Within optB88-vdW, WPtCu in No. 187 is found to have a formation energy per atom of -0.04 eV/atom.

Ba2ZnH6 in P-3m1 (+1.2% biaxial strain in the (0001) plane) was studied in DFT (r2SCAN), where its a-axis length equals 5.588 angstrom, its c-axis length equals 4.535 angstrom, its crystallographic density Dx equals 4.685 g/cm^3, its mean nearest-neighbor separation equals 2.051 angstrom, its shortest Ba–neighbor distance in the first coordination shell equals 2.729 angstrom and its distance from Ba to its farthest first-shell neighbor equals 2.888 angstrom.

RbNa2Sc3Se6 in Cm was studied in DFT (PBEsol), where its cell volume per atom equals 24.4 Å^3/atom.

NbVN in P31m was studied in DFT (r2SCAN), where its bulk resistivity at room temperature equals 40.0 micro-ohm cm.

Within rMS-RPBEl, InAl3N3Sb in No. 6 is found to have a formation energy per atom of -0.40 eV/atom.

Within r2SCAN+rVV10, Ti3S3Se2Te in P3m1 is found to have a formation energy per atom of -1.37 eV/atom.

GaAl4P2As3 in I-4m2 was studied in rev-vdW-DF2, where its calculated min. direct gap equals 1.502 eV.

Na2Hf2O5 in No. 12 was studied in optB88-vdW, where its calculated energy band gap equals 3.53 eV.

Sr3MgGe2 in No. 224 was studied in DFT (r2SCAN), where its crystallographic density Dx equals 3.512 g/cm^3, its mean nearest-neighbor separation equals 3.214 angstrom, its a-axis length equals 7.423 angstrom, its average distance between Mg and its 4 nearest neighbours equals 3.214 angstrom and its average distance between Sr and its 4 nearest neighbours equals 3.214 angstrom.

BaCu2TiO3Se in No. 1 was studied in rev-vdW-DF2 (remark: doubtful), where its average electron effective mass equals 1.89 m_0.

Within mBEEF, In4Al2NSb2As3 in No. 6 (remark: doubtful: it includes the strain energy of another functional's geometry) is found to have an enthalpy of mixing ΔH_mix from the Pm end members In4Al2NSb5 and In4Al2NAs5 of 20.00 meV/atom.

Within DFT-LDA, MgSnN2 in No. 156 is found to have a softest optical mode frequency at q = 0 (negative if unstable) of 128.1 cm^-1.